Computed values

Task: estimate the mBJ result for wurtzite CdSe (P63mc) (-2.4% uniaxial strain along [1-100]).
Answer: hole effective mass (harmonic mean over directions) 0.480 m0
In the lab, unstrained CdSe (P63mc) shows a hole mass of 0.6 m_e (density-of-states).

Q: What does LAK give for an atomically thin sheet of SbScSe3 (isotropic in-plane strain of +1.6%)?
A: The hole effective mass (harmonic mean over directions) is 0.459 m0, the E_strained − E_unstrained is 4.392 meV/atom and the mean in-plane 2D stress (positive = tensile) is 1.637 N/m.

Q: What does r²SCAN give for BiFeO6Y2 (R3, no. 146) (remark: not the ground state)?
A: The hole effective mass (harmonic mean over directions) is 1.702 m0, the VRH shear modulus G is 49.51 GPa, the E_VRH is 132.7 GPa, the second-order elastic constant C11 is 250.7 GPa, the second-order elastic constant C12 is 138.5 GPa and the second-order elastic constant C13 is 102.7 GPa.

Task: estimate the BEEF-vdW result for CdN2Zr (I4_1/amd, no. 141).
Answer: hole effective mass (harmonic mean over directions) 0.613 m0, VRH shear modulus G 77.59 GPa, E_VRH 200.4 GPa, second-order elastic constant C11 285.1 GPa and second-order elastic constant C12 153.3 GPa